Calculated properties

rev-vdW-DF2 gives the reaction Rh(MeCp)(chd)* → Rh(cyclo[C(CH2)CHCHCHCH])(chd)* + H* on Rh(211) precovered with 7.9 O per nm² (1.78 nm² cell, chd: 1,3-cyclohexadiene) (remark: this method missed its lab check on clean surfaces' barriers; the layer rearranges into a higher form than its reference, and a lower one may exist; it binds differently on the clean surface) a ΔE<sub>TS</sub> relative to the clean surface (gas-phase reference for both) of 2.04 eV.
LDA gives wurtzite ZnS doped with 8.33% Ca on the cation sites (cell and ions relaxed to zero stress, one Zn<sub>44</sub>Ca<sub>4</sub>S<sub>48</sub> SQS cell, single ferroelectric domain) (remark: not checked against measurements) an e33 of 0.62 C/m², an e31 of -0.21 C/m², an e15 of -0.13 C/m² and an e<sub>31</sub>,f of -0.50 C/m².
PBEsol on HSE06 geometries predicts that Ti<sub>Hf</sub>–Sc<sub>Hf</sub> in m-HfO<sub>2</sub> (charge 0, spin 1/2, about C1 symmetry, nucleus: O with 2 Hf at 2.15 to 2.23 Å and 1 Sc at 2.19 Å, with the most spin) (remark: a lower, rearranged state exists) has a ¹⁷O isotropic hyperfine coupling constant of -18.8 MHz, an axial component of the ¹⁷O hyperfine tensor, (A∥ − A<sub>iso</sub>)/2 of -71.7 MHz, an eQV_zz/h at the ¹⁷O nucleus of -7.59 MHz and a spin density integrated over the atom's Voronoi cell of 0.489 electrons.
r2SCAN+rVV10 predicts that the reaction B-O-H* + TiCl4 → B-O-TiCl3* + HCl (next cycle's ligand exchange; following O-H* + BCl3 → O-BCl2* + HCl and then O-BCl2* + H2O → O-BCl(OH)* + HCl and then O-BCl(OH)* + H2O → O-B(OH)2* + HCl; the grafted B is bonded to one O of the surface) on α-cristobalite SiO2(101) with 4.9 single silanols per nm² (1.63 nm² cell) has a saddle-point distance R(H···Cl) of the bond formed in the reaction of 1.44 Å, a saddle-point distance R(Ti···O) of the bond formed in the reaction of 1.98 Å, a TS bond length of the scissile O-H bond of 1.38 Å, a TS bond length of the scissile Ti-Cl bond of 2.64 Å and a lower bound on the magnitude of the TS imaginary frequency of 561 1/cm.
r²SCAN gives H interstitial in amorphous In-Hf-Zn-O (In:Hf:Zn = 3:1:2) (charge -1 (hydroxyl), O–Zn bond length 2.13 Å, O–In 2.17 and 2.21 Å, H to next O 2.45 Å) (remark: a learned potential made the glass; this method's wavenumbers just missed their lab check) a harmonic O–H stretch wavenumber of 3449 1/cm, an O-H bond length of 0.975 Å and a Bader charge on H of 0.50 e.
r2SCAN with half a core hole predicts that an O atom (neighbours Ga at 1.83 Å (which has 4 O), Ga at 1.93 Å (4 O), Ga at 1.94 Å (5 O)) in amorphous In-Ga oxide (In:Ga = 1:2) (defect-free, quenched sample 6, 1 eV broadening, energy scale calibrated to ZnO's measured peak) (remark: such values missed their lab check; a learned potential made the glass) has an O K-edge onset energy (σ = 0.25 Mb) of 533.18 eV, an O K-edge XAS centroid (528–548 eV) of 539.04 eV, an O K-edge XAS peak position (1st of 2 peaks) of 535.7 eV and a position of the 2nd of 2 oxygen K-edge absorption peaks of 538.2 eV.
r²SCAN predicts that a Zn atom (bonded to 3 O; to 4 O without the defect; 1.89 Å from the defect) at an O vacancy (charge 0; the missing O was bonded to 3 In and 1 Zn; nearest metals Zn at 1.9 Å, In at 1.9 Å, In at 2.1 Å, In at 2.3 Å and Ga at 3.3 Å) in amorphous indium gallium zinc oxide with an atomic ratio of In:Ga:Zn = 2:1:3 (remark: not checked against measurements; a learned potential made the glass; with the core hole its sign may differ) has an initial-state Zn 1s core-level shift (CLS) from the mean Zn binding energy in the defect-free film of 0.77 eV and a change in the atom's initial-state Zn 1s binding energy on introducing the defect of 0.79 eV.
rev-vdW-DF2 predicts that the band of the antisymmetric N-H stretch of NH2 bonded to Si (the higher in wavenumber of 2 such; one mode per cell) at the reacting site before the step N-H* + Hf(NMe2)4 → N-Hf(NMe2)3* + HNMe2 on amorphous Si<sub>3</sub>N<sub>4</sub> surface terminated with 4.3 NH<sub>2</sub> and 4.3 NH groups per nm² (1.2 nm² supercell) (remark: one small patch, and a learned potential made the glass) has an average bond length for the stretching mode of 1.020 Å.